Calculated properties

Compound & Symmetry & System & Theory & Remark & Formation enthalpy [eV atom⁻¹] \\
\hline
GaAl3As3Sb & Cm & - & MACE-MPA-0 (machine-learned potential) & - & -0.4 \\
MgCs2Cl4 & I4/mmm & - & MS-PBEl & - & -2.0 \\
VGeO4 & I41md & - & PBEsol & - & -2.1 \\
ordered V2Al2.5Ga0.5 & P-1 & - & PET-MAD-S 1.6 (machine-learned potential) & - & -0.3 \\
Ga2In6TeSe7 & Cm & two-dimensional crystal, 1 layer & TM & doubtful: it includes the strain energy of another functional's geometry & -0.4 \\
Sc5Sb3AsS & Imm2 & - & MACE-MPA-0 (machine-learned potential) & - & -1.2 \\
Pb2Cs4Cl4IBr3 & Amm2 & - & BEEF-vdW & - & -1.7 \\
VNbCu2O6 & R3 & - & HSE06 & - & -1.9 \\